DFT results

trigonal copper antimony diselenide (CuSbSe₂) (#164); r²SCAN+rVV10; volumetric mass density: 6.65 g/cm3; energy relative to competing phases: 127 meV atom⁻¹; crystal binding energy relative to isolated atoms: 3.20 eV/atom
cubic LuNi₄SnB (#216); r2SCAN; volumetric mass density: 8.69 g/cm3; energy relative to competing phases: 459 meV atom⁻¹; crystal binding energy relative to isolated atoms: 4.62 eV/atom; total DOS at the Fermi energy: 0.50 per eV per atom
AgI8Br (C2); r²SCAN+rVV10; volumetric mass density: 5.24 g/cm3; energy relative to competing phases: 11 meV atom⁻¹
dibasic lead sulfate (Pb₃O₂(SO₄)) (#11); r²SCAN+rVV10; volumetric mass density: 7.55 g/cm3; energy relative to competing phases: 23 meV atom⁻¹; crystal binding energy relative to isolated atoms: 4.43 eV/atom; vs measured: density = 7.6 g/cm³ (β, monoclinic)
monoclinic BiMnO₂Cl (#8); r²SCAN+rVV10; volumetric mass density: 6.09 g/cm3; crystal binding energy relative to isolated atoms: 3.98 eV/atom
Cs2Ag2TiS4 (P42/mcm); r²SCAN+rVV10; volumetric mass density: 4.46 g/cm3; energy relative to competing phases: -53 meV atom⁻¹; crystal binding energy relative to isolated atoms: 3.99 eV/atom
MnMoBr5 (C2221); r²SCAN+U+rVV10; volumetric mass density: 4.43 g/cm3
ZrGeTe3 (Pnma); r²SCAN+D4; volumetric mass density: 5.61 g/cm3; energy relative to competing phases: 49 meV atom⁻¹
monoclinic Rb₂GeS₃ (#12); r²SCAN+rVV10; volumetric mass density: 3.14 g/cm3; energy relative to competing phases: -28 meV atom⁻¹; crystal binding energy relative to isolated atoms: 3.62 eV/atom
orthorhombic rubidium tin tribromide (RbSnBr₃) (#62); r²SCAN+rVV10; volumetric mass density: 4.12 g/cm3; energy relative to competing phases: 18 meV atom⁻¹; crystal binding energy relative to isolated atoms: 3.06 eV/atom
monoclinic Sr₃Fe₄CrO₁₂ (#5); r²SCAN+U; volumetric mass density: 4.14 g/cm3; energy relative to competing phases: 27 meV atom⁻¹
Lu3AlN (Pm-3m); r2SCAN; volumetric mass density: 9.60 g/cm3; energy relative to competing phases: -34 meV atom⁻¹; crystal binding energy relative to isolated atoms: 5.33 eV/atom; total DOS at the Fermi energy: 0.38 per eV per atom
tetragonal LiMn₅Ge₂ (#122); r2SCAN; volumetric mass density: 6.39 g/cm3; crystal binding energy relative to isolated atoms: 3.35 eV/atom; total DOS at the Fermi energy: 0.383 per eV per atom
rhombohedral dititanium nitride (Ti₂N) (#166); r2SCAN; volumetric mass density: 4.87 g/cm3; energy relative to competing phases: 84 meV atom⁻¹; crystal binding energy relative to isolated atoms: 6.09 eV/atom; total DOS at the Fermi energy: 0.80 per eV per atom; vs measured: Ti2N (P42/mnm): density = 4.91 g/cm³ (X-ray density)
orthorhombic KNaCoN (#47); r2SCAN; volumetric mass density: 2.32 g/cm3; energy relative to competing phases: 22 meV atom⁻¹; crystal binding energy relative to isolated atoms: 2.93 eV/atom
tetragonal magnesium fluosilicate (MgSiF₆) (#102); r2SCAN; volumetric mass density: 3.16 g/cm3; energy relative to competing phases: 38 meV atom⁻¹; crystal binding energy relative to isolated atoms: 5.03 eV/atom